First-principles data

With harmonic transition-state theory on r2SCAN+rVV10//rev-vdW-DF2, we obtain for the elementary step HCOOH* → HCO* + OH* on Ru(10-15) at an O precoverage of 8.9 nm⁻² (1.35 nm² cell) (remark: the same calculation in rev-vdW-DF2 missed its lab check on clean surfaces' barriers; the barrier may be too high, as the path starts above the reactants' lowest state; the layer rearranges into a higher form than its reference, and a lower one may exist; the search may have missed a lower arrangement of the layer; any barrier to entering the layer is left out) a log10 of the probability of reaction per impinging gas molecule at 300 °C, provided the layer does not block it of -5.6.

With harmonic transition-state theory on RPBE//rev-vdW-DF2, we obtain for the reaction Ir(cod)(Cp)* → Ir(cyclo[CCHCHCHCH])(cod)* + H* on Ir(211) precovered with 1.6 (Cp) per nm² (1.82 nm² cell, cod: 1,5-cyclooctadiene) (remark: the barrier may be far too high, as the path may not begin at the reactant's lowest pose; any barrier to entering the layer is left out; may be too fast, as any rise to the separated fragments isn't counted) a log10 of the probability of reaction per impinging gas molecule at 300 °C, provided the layer does not block it of -15.3.

With harmonic transition-state theory on r2SCAN+rVV10//rev-vdW-DF2, we obtain for the elementary step O₂* → 2O* on Rh(211) with an O precoverage of 7.5 × 10¹⁴ atoms/cm² (1.07 nm² cell) (remark: the same calculation in rev-vdW-DF2 missed its lab check on clean surfaces' barriers; the layer rearranges into a higher form than its reference, and a lower one may exist; any barrier to entering the layer is left out; no saddle, as the path falls straight to the products; the slab's lower magnetic state isn't used) a log10 of the probability of reaction per impinging gas molecule at 300 °C, provided the layer does not block it of 0.0.

Calculations on the dissociation of adsorbed Ni(PF₃)₄ into adsorbed Ni(PF₃)₃ and PF₃ on mixed Al/Ni-terminated NiAl(110) precovered with 12.2 aluminum atoms per nm² (1.64 nm² cell) with harmonic transition-state theory on rev-vdW-DF2 (remark: this method missed its lab check on clean surfaces' barriers; may be too fast, as any rise to the separated fragments isn't counted) yield a log10 of the reactive sticking coefficient at 300 °C of -8.9.

With harmonic transition-state theory on rev-vdW-DF2, we obtain for the reaction Co(tmeda)Cl2* → Co(tmeda)Cl* + Cl* on Si-terminated CoSi2(111) precovered with 6.1 I per nm² (1.49 nm² cell, tmeda: tetramethylethylenediamine) (remark: this method missed its lab check on clean surfaces' barriers; the layer rearranges into a higher form than its reference, and a lower one may exist; the search may have missed a lower arrangement of the layer; any barrier to entering the layer is left out; no saddle, and the path may rise further; may be too fast, as any rise to the separated fragments isn't counted) a log10 of the probability of reaction per impinging gas molecule at 300 °C, provided the layer does not block it of -9.5.

With harmonic transition-state theory on r2SCAN+rVV10//rev-vdW-DF2, we obtain for the reaction Mo(PhEt)2* → Mo(PhEt)* + PhEt* on Mo(110) precovered with 4.6 O per nm² (1.75 nm² cell, PhEt: ethylbenzene) (remark: the same calculation in rev-vdW-DF2 missed its lab check on clean surfaces' barriers; the path may rise further; any barrier to entering the layer is left out; only an estimate, as no saddle converged; may be too fast, as any rise to the separated fragments isn't counted) a log10 of the probability of reaction per impinging gas molecule at 300 °C, provided the layer does not block it of 0.0.

With harmonic transition-state theory on r2SCAN+rVV10//rev-vdW-DF2, we obtain for dissociation of adsorbed SiHCl₃ into SiCl₃* and H* on the Co/Si-terminated (100) surface of CoSi at an EtCp precoverage of 1.9 nm⁻² (1.56 nm² cell) (remark: the same calculation in rev-vdW-DF2 missed its lab check on clean surfaces' barriers; any barrier to entering the layer is left out; the slab's lower magnetic state isn't used; may be too fast, as any rise to the separated fragments isn't counted) a log10 of the probability of reaction per impinging gas molecule at 300 °C, provided the layer does not block it of -2.3.